Calculated properties

initially bare Ge(100), with buckled dimers (p(2×2)), after adsorbing 6.3 I per nm², removal of one surface atom as GeI2(g), 1.28 nm² cell / RPBE//r2SCAN+rVV10 (remark: not checked against measurements; an upper bound) / energy cost of removal at the easiest site found, with any ligands abstracted from the surface: 1.06 eV
Si(111), with one H on each top Si atom, after adsorbing 5.2 HF per nm², removal of one surface atom as SiF2(g), 1.15 nm² cell / rev-vdW-DF2//r2SCAN+rVV10 (remark: not checked against measurements; a rebuilt layer, which a real surface needn't reach; an upper bound) / energy cost of removal at the easiest site found, with any ligands abstracted from the surface: 1.74 eV